formula & symmetry & case & experimental value & theory & remark & VBM depth below vacuum [eV] \\
\hline
WMoS4 & Pmma & sheet, 3 layers & - & PBE0@PBE & - & 5.8 \\
Cd$_{2}$PI (11-20) surface & R3m & 6.5 Å film & - & HSE06@PBE & - & 5.9 \\
Zn$_{5}$SSe$_{2}$Te$_{2}$ (11-20) surface & R3m & 6.1 Å film & - & AM05 & - & 5.4 \\
Ga$_{5}$AlN$_{6}$ (10-10) surface & P31m & 14.4 Å film & - & PBE & - & 5.9 \\
β-Ga2O3 & C2/m & (100) surface, 11.9 Å film & - & RPBE & - & 7.0 \\
cubic GaN (110) surface & - & 8.0 Å film & GaN (P63mc): ionisation energy = 7.5 eV (p-type; sum of electron affinity and band gap) & PBE & - & 5.7 \\
MgTiO$_{3}$ & - & neutral oxygen-site vacancy (VO) in a sheet, 30-atom cell & - & PBEsol & doubtful & 3.2 \\
Ga2AlAs3 & Imm2 & (010) surface, 6.0 Å film & - & HSE06@PBE & - & 5.6 \\
Pb$_{2}$SnCd$_{2}$S$_{5}$ (11-20) surface & R3m & 4.0 Å film & - & PBEsol & - & 5.1 \\
In$_{4}$Te$_{2}$SeS & Cm & freestanding sheet, 2 layers & - & PBEsol+D3 & doubtful & 5.1 \\
InAl$_{3}$As$_{4}$ (010) surface & Cm & 10.2 Å film & - & PBE & - & 5.1 \\
BiSb$_{5}$Te$_{9}$ & Cm & freestanding sheet, 2 layers & - & r²SCAN+D3(BJ) & - & 4.9 \\
6R-PbI$_{2}$ & - & freestanding sheet, 3 layers & - & HSE06@PBE & - & 6.6 \\
GaAlAs$_{2}$ & - & film, in (11-20) orientation,, about 10 Å thick ({110} on the underlying cubic axes), with P for the outermost As & - & r²SCAN+D3(BJ) & - & 5.5 \\
LaYO$_{3}$ (11-20) surface & P3m1 & 3.8 Å film & - & rev-vdW-DF2 & - & 4.5 \\
Cu$_{2}$InAlO$_{4}$ (11-20) surface & P-3m1 & 4.7 Å film & - & PBE+U+D3(BJ) & - & 4.8 \\
Mg$_{2}$SnSiN$_{4}$ (100) surface & I-4 & 11.8 Å film & - & LDA & - & 5.6 \\
BiInSe$_{2}$Te & R3m & freestanding sheet, 1 layer & - & PBE+D3(BJ) & doubtful & 5.7 \\
zinc-blende AlAs & F-43m & (110) surface, 12.2 Å film & AlAs (F-43m): ionisation energy = 6 eV & HSE06+D3(BJ) & - & 5.8 \\
zincblende AlP (110) surface & F-43m & 3.9 Å film & - & HSEsol & - & 6.6 \\
TlBS$_{3}$ (010) surface & P2$_{1}$/c & 11.8 Å film & - & r²SCAN+rVV10 & - & 4.9 \\
Ga3Al2P5 & R3m & (11-20) surface, 7.8 Å film & - & r²SCAN+D3(BJ) & - & 5.8 \\
GaSe & - & substitutional arsenic on the selenium site (AsSe) in a sheet, 5.56% As & - & HSE06@PBE & - & 5.9 \\
InGa$_{4}$P$_{3}$As$_{2}$ (010) surface & Cm & 5.9 Å film & - & r2SCAN & - & 5.4 \\
NaBeAs & P63/mmc & (11-20) surface, 7.6 Å film & - & PBEsol & - & 4.6 \\
α-KHF$_{2}$ (100) surface & - & 8.4 Å film & - & PBEsol & - & 8.3 \\
ScGe$_{2}$SbS$_{5}$ & P3m1 & freestanding sheet, 1 layer & - & rev-vdW-DF2 & doubtful & 6.6 \\
2H-SnS2 & P-3m1 & sheet, 5 layers & SnS2 (P-3m1): ionisation energy = 6.44 eV (single crystal, 300 K, slight surface contamination, possible band bending, XPS) & revPBE+D3(BJ) & - & 6.5 \\
TiS$_{3}$ & - & freestanding sheet & - & PBEsol & - & 5.4 \\
SrHBr (100) surface & P4/nmm & 10.5 Å film & - & r2SCAN & - & 5.5 \\
BeO (100) surface & P4$_{2}$/mnm & 11.5 Å film & - & r2SCAN & - & 7.2 \\
Ga2SeS & P-3m1 & sheet, 1 layer & - & vdW-DF2 & doubtful & 6.4 \\